## a-GaZnO (Ga:Zn = 1:2), Ga atom (bonded to 5 O; 2.98 Å from the defect) at an O vacancy (charge +2; the missing O was bonded to 2 Ga and 1 Zn; nearest metals Zn at 2.8 Å, Ga at 2.9 Å, Ga at 3.0 Å, Zn at 3.0 Å and Ga at 3.3 Å)
HSE06 on r2SCAN geometries results
remark: such values missed their lab check; a learned potential made the glass; includes a lasting rearrangement of the glass
quadrupole coupling C_Q of ⁷¹Ga: 24.3 MHz